Simulation summary

bare TiN(100), reaction Hf(OiPr)4 → C12H27HfO4* + H* (by C-H scission, on the surface's metal atoms; Hf(OiPr)4 = tetraisopropoxohafnium), 1.78 nm² cell, gas at 10 Pa
functional: transition-state theory on rev-vdW-DF2//r2SCAN+rVV10
remark: this method missed its lab check on sticking probabilities
k_B T² d ln k/dT for the reaction from the adsorbed state at 250 °C: 1.67 eV
log10 of the rate constant from the adsorbed state in s⁻¹ at 250 °C: -3.7
log k_b (base 10, backward reaction, s⁻¹) at 250 °C: 4.6
log10 of the reactive sticking probability at 250 °C: 0.0

a-SiO2 (4.1 OH/nm²), tetrakis(dimethylamido)hafnium adsorbed on a full inhibitor layer of trimethoxy(phenyl)silane (bound by SiPh(OMe)3 + H* → SiC8H11O2* + CH4O; 2.1 per nm²), slab cell with a surface area of 1.45 nm²
functional: transition-state theory on HSE06-D3(BJ)//r2SCAN+rVV10
remark: not checked against measurements; one patch of a glass that a learned potential made; the slab has a lower form; with estimated vibrations
activation energy for molecular desorption from the Arrhenius equation at 250 °C: 0.79 eV
150 °C rate constant for desorption as the intact molecule, as log10(k/s⁻¹): 9.7
250 °C rate constant for desorption as the intact molecule, as log10(k/s⁻¹): 11.5
350 °C rate constant for desorption as the intact molecule, as log10(k/s⁻¹): 12.7

reaction SiCl2OCH(CH2N(CH3)2)(CH3)* → dmap* + SiCl2* on Ni/Si-terminated NiSi(010) (axes b < a < c), dmap: 1-dimethylamino-2-propoxide
functional: optB88-vdW//rev-vdW-DF2
remark: not checked against measurements; the surface itself rearranges
energy change of the surface reaction, each species adsorbed on its own: -0.29 eV

amorphous phase of In-Ga-Zn-O with 2:1:1 cation stoichiometry, In atom (neighbours O at 2.08, 2.15, 2.20, 2.24 and 2.26 Å; H at 1.84 Å; nearest metal Zn at 2.94 Å; 1.84 Å from the defect) at interstitial H (charge -1; as H on metal; nearest metals In at 1.8 Å, Zn at 1.9 Å, Zn at 1.9 Å, Zn at 2.3 Å and Ga at 3.2 Å)
functional: LAK ΔSCF on r2SCAN geometries
remark: not checked against measurements; a learned potential made the glass; usually not the lowest form at this charge; without the cell's charged background, about 0.2 eV higher per unit of positive charge
ΔE_B(In 3d) with respect to the pristine-film In average: -0.39 eV